Computed values

ordered Ga₀.₂₅Al₀.₇₅Sb in P4̄3m, No. 215, Alᵢ defect; r²SCAN+rVV10 with HSE06 band edges (remark: further charges may be stable); unpaired-electron count n_unp at a net charge of +2 1; unpaired-electron count n_unp at a net charge of +1 0.00
Rb₂Li₂SiO₄ in P1̄, No. 2, Vac_O defect, Wyck. 2i, x/a = 0.23, y/b = 0.21, z/c = 0.9; r²SCAN with HSE06 band edges (remark: further charges may be stable); unpaired-electron count n_unp at a net charge of +2 0.00; unpaired-electron count n_unp at a net charge of +1 1; unpaired-electron count n_unp at a net charge of 0 0.00
ordered MoSe₀.₅S₁.₅ in P3m1, No. 156, Vac_Se defect; r²SCAN+rVV10 with HSE06 band edges; unpaired-electron count n_unp at a net charge of 0 0.00; unpaired-electron count n_unp at a net charge of -1 1
ScSiSe₃ in R3̄, No. 148, Vac_Sc defect; r²SCAN+rVV10 with HSE06 band edges; unpaired-electron count n_unp at a net charge of 0 1; unpaired-electron count n_unp at a net charge of -1 0.00; unpaired-electron count n_unp at a net charge of -2 1; unpaired-electron count n_unp at a net charge of -3 0.00